DFT results

Task: estimate the r2SCAN result for Ru2Pt (C2/m) (+6.75% shear strain between [001] and [010]).
Answer: mean distance to the closest neighbouring atom 2.593 Å, shortest center-to-vertex distance in the Pt coordination polyhedron 2.661 Å and d_max from Pt to its first coordination shell 2.895 Å

Q: What does PBE give for ordered Sn0.5Ge2.5N4 (R-3m, no. 166) (+2% [1-100] uniaxial strain, lateral dimensions fixed)?
A: The mean distance to the closest neighbouring atom is 1.977 Å, the shortest center-to-vertex distance in the Ge coordination polyhedron is 1.923 Å and the d_max from Ge to its first coordination shell is 2.081 Å.

Q: What does PBEsol give for a two-dimensional crystal of SrSn3O4?
A: The mean distance to the closest neighbouring atom is 2.205 Å, the vertical distance between the top and bottom atoms is 2.328 Å and the a is 5.532 Å.

Task: estimate the PBEsol result for Co2P (Pnma) (-2.25% uniaxial strain along [001], other dimensions held).
Answer: mean distance to the closest neighbouring atom 2.131 Å, shortest center-to-vertex distance in the P coordination polyhedron 2.095 Å and d_max from P to its first coordination shell 2.481 Å

Task: estimate the PBEsol result for NaBr (Fm-3m, no. 225) (fixed AgBr cell).
Answer: mean distance to the closest neighbouring atom 2.841 Å and average Na-site bond length (6 nearest neighbors) 2.841 Å

Task: estimate the PBE result for Cd2Zn2S3Se (P3m1) (on the lattice of Mg2Zn2S3Se).
Answer: mean distance to the closest neighbouring atom 2.409 Å and average Cd-site bond length (4 nearest neighbors) 2.489 Å

Q: What does PBEsol give for a two-dimensional crystal of TiSnSe4 (-0.75% in-plane biaxial strain)?
A: The mean distance to the closest neighbouring atom is 2.576 Å, the vertical distance between the top and bottom atoms is 3.169 Å, the shortest center-to-vertex distance in the Se coordination polyhedron is 2.553 Å and the d_max from Se to its first coordination shell is 2.726 Å.

Q: What does PBEsol give for Ti3AuC (Pm-3m, no. 221) (fixed Ti3TlC cell)?
A: The mean distance to the closest neighbouring atom is 2.278 Å and the average Au-site bond length (12 nearest neighbors) is 2.975 Å.